First-principles data

AlMoSi (Fdd2, no. 43); DFT (r2SCAN); formation energy: -0.4 eV per atom
ordered Sn0.25Si0.75 (P-4m2, no. 115), 0.5 GPa; PET-MAD-S 1.6 (machine-learned potential) (remark: without LO-TO splitting); highest zone-center phonon: 464 cm⁻¹
ordered Hg0.125Zn0.875S0.5Se0.5 (P3m1, no. 156); Stillinger-Weber (force field); volume: 22 Å³ per atom
ordered AlP0.5Sb0.5 (C2/m, no. 12), lattice fixed to that of Ga2PSb; DFT (LDA); density of states within about 0.2 eV of the Fermi level: 0.375 states/eV per atom; mean Fermi velocity: 8.675 10⁵ m/s